DFT results

Q: What does r2SCAN+rVV10 and r2SCAN give for BaAg₂SiSe₄ (I222)?
A: The average longitudinal optical (LO) phonon energy is 18 meV.

Q: What does r2SCAN+rVV10 and r2SCAN give for Cd₄SeS₃ (Pmn2₁)?
A: The average longitudinal optical (LO) phonon energy is 34 meV.

Task: estimate the r2SCAN+rVV10 and r2SCAN result for Ba₄O₃ (P4̄3m).
Answer: average longitudinal optical (LO) phonon energy 35 meV

Q: What does DFT-r2SCAN give for YIn(AsO₄)₂ (I4̄m2)?
A: The average longitudinal optical (LO) phonon energy is 60 meV.